{"formula": "cleavage of the Sc–O bond by aqueous HF2⁻ in the ScF2(H2O)-OSc(OH)2(H2O) cluster model of Sc2O3", "case": "3 additional explicit H₂O, etchant at 1 mol L⁻¹, path starting with binding of the new group at the metal center", "xc": "ωB97M-V/C-PCM//B3LYP-D4", "remark": "this method missed its lab check; includes the metal's uptake of water; the metal may hold too few waters; forms with a further bridge, which can be much lower, were left out", "complexation free energy at 25 °C (reactant complex minus separated reactants) [kJ/mol]": -129.1, "ΔG_TS1 relative to the sum of the isolated reactants (Sc–F bond making, T = 25 °C) [kJ/mol]": -95.5, "Gibbs free energy at 25 °C of intermediate Int1 (after the metal binds a new ligand other than water, before bond cleavage) referenced to the infinitely separated reactants [kJ/mol]": -166.6, "Gibbs energy of the Sc–F bond-forming transition state (TS2) at 25 °C measured from the reactants at infinite separation [kJ/mol]": -132.7, "relative Gibbs energy ΔG of INT2 (bond uncleaved, incoming non-water group bound to the metal, 25 °C, separated reactants as zero) [kJ/mol]": -182.4, "Gibbs free energy of TS3 (2 H transfers) relative to the separated reactants at 25 °C [kJ/mol]": -137.0}
{"formula": "aqueous cleavage of the Si-Sb bond of SiH2(OH)-SbH2 (a cluster model of antimony-doped silicon) by HF with H3O⁺", "case": "3 extra explicit H2O, [preassociated etchant] = 1 M, associative mechanism", "xc": "LC-ωPBE-D3(BJ)/SMD//B3LYP-D4", "remark": "this method missed its lab check", "complexation free energy at 25 °C (reactant complex minus separated reactants) [kJ/mol]": 18.5, "ΔG‡(TS1) vs. separated reactants (Si–F formation + H transfer, 25 °C) [kJ/mol]": 72.6, "Gibbs free energy of the intermediate (adduct) relative to the separated reactants at 25 °C [kJ/mol]": 68.5, "G_rel of transition state 2 (H transfer and Si–Sb bond rupture, 25 °C, zero at the isolated reactants) [kJ/mol]": 85.6, "G_rel of the product complex (25 °C, reference: infinitely separated reactants) [kJ/mol]": -65.8}
{"formula": "Si–N bond scission by aqueous HF/H3PO4 in the SiN_x model cluster SiH(OH)2-NHSiH3", "case": "3 extra explicit H2O, [preassociated etchant] = 1 M, associative mechanism", "xc": "ωB97M-V/C-PCM//B3LYP-D4", "remark": "this method missed its lab check", "complexation free energy at 25 °C (reactant complex minus separated reactants) [kJ/mol]": 23.2, "free energy of TS1 with respect to the isolated reactants at 25 °C (Si–F formation with 2 H transfers) [kJ/mol]": 47.3, "Gibbs free energy of the intermediate (adduct) relative to the separated reactants at 25 °C [kJ/mol]": -10.9, "G_rel of the product complex (25 °C, reference: infinitely separated reactants) [kJ/mol]": -43.5}
{"formula": "the aqueous cleavage of the Si-C bond of Si(OH)3-CF3 (a cluster model of a low-k film, as made or after a plasma) by HF2⁻", "case": "3 further explicit waters, etchant at 1 mol/L, associative path", "xc": "ωB97M-V/C-PCM//B3LYP-D4", "remark": "this method missed its lab check", "complexation free energy at 25 °C (reactant complex minus separated reactants) [kJ/mol]": 0.8, "ΔG‡(TS1) vs. separated reactants (Si–F formation + H transfer, 25 °C) [kJ/mol]": 12.4, "Gibbs free energy of the intermediate (adduct) relative to the separated reactants at 25 °C [kJ/mol]": -8.9, "free energy of the second transition state (Si–C bond breaking and hydrogen transfer) relative to the isolated reactants at 25 °C [kJ/mol]": 51.9, "G_rel of the product complex (25 °C, reference: infinitely separated reactants) [kJ/mol]": -110.2}
{"formula": "cleavage of the Si–O bond by aqueous OH⁻ in the SiF3-OSiH3 cluster model of SiO2", "case": "no extra explicit waters, [etchant] = 1 mol/L, by an associative mechanism", "xc": "LC-ωPBE-D3(BJ)/SMD//B3LYP-D4", "remark": "this method missed its lab check; with so few waters the separated reactants lie too high, so the etchant seems too reactive", "complexation free energy at 25 °C (reactant complex minus separated reactants) [kJ/mol]": 18.0, "Gibbs free energy of the intermediate (adduct) relative to the separated reactants at 25 °C [kJ/mol]": -134.6, "G_rel of transition state 2 (H transfer and Si–O bond rupture, 25 °C, zero at the isolated reactants) [kJ/mol]": -36.9, "G_rel of the product complex (25 °C, reference: infinitely separated reactants) [kJ/mol]": -89.2}
{"formula": "the aqueous cleavage of the Zr-N bond of ZrF3-NH2 (a cluster model of the oxidised surface of a nitride of Zr) by OH⁻", "case": "3 further explicit waters, etchant at 1 mol/L, hydrolysis", "xc": "ωB97M-V/C-PCM//B3LYP-D4", "remark": "this method missed its lab check; includes the metal's uptake of water; the metal may hold too few waters", "complexation free energy at 25 °C (reactant complex minus separated reactants) [kJ/mol]": -231.9, "Gibbs energy of the activated complex for zirconium–nitrogen bond rupture minus that of the isolated reactants at 25 °C [kJ/mol]": -172.2, "G_rel of the product complex (25 °C, reference: infinitely separated reactants) [kJ/mol]": -219.1}
{"formula": "the aqueous cleavage of the Si-Sb bond of SiH2(OH)-SbH2 (a cluster model of antimony-doped silicon) by HF2⁻ with NH4⁺", "case": "3 further explicit waters, etchant at 1 mol/L, its parts already together, associative path", "xc": "PBE0-D3(BJ)/SMD//B3LYP-D4", "remark": "this method missed its lab check", "complexation free energy at 25 °C (reactant complex minus separated reactants) [kJ/mol]": 17.9, "ΔG_TS1 relative to the sum of the isolated reactants (Si–F bond making, T = 25 °C) [kJ/mol]": 49.8, "Gibbs free energy of the first intermediate (adduct) relative to the separated reactants at 25 °C [kJ/mol]": 36.7, "relative free energy of TS2 at 25 °C (Si-Sb cleavage, separated reactants taken as zero) [kJ/mol]": 40.0, "free energy of intermediate 2, with the bond cleaved and a new group on the centre, relative to the isolated reactants at 25 °C [kJ/mol]": 32.5, "G_rel of the product complex (25 °C, reference: infinitely separated reactants) [kJ/mol]": -56.6}
{"formula": "Ge-Ge bond of the germanium cluster model GeH(GeH3)2-GeH3 undergoing oxidation by peroxyacetic acid plus HF in aqueous solution", "case": "1 mol dm⁻³ preassociated etchant, 3 further water molecules treated explicitly, oxidation in one elementary step", "xc": "LC-ωPBE-D3(BJ)/SMD//B3LYP-D4", "remark": "this method missed its lab check", "complexation free energy at 25 °C (reactant complex minus separated reactants) [kJ/mol]": 9.9, "activation Gibbs energy ΔG‡ with respect to separated reactants, 2 Ge–O bonds forming as Ge–Ge and O–O bonds break, with H transfer, 25 °C [kJ/mol]": 169.0, "G_rel of the product complex (25 °C, reference: infinitely separated reactants) [kJ/mol]": -334.5}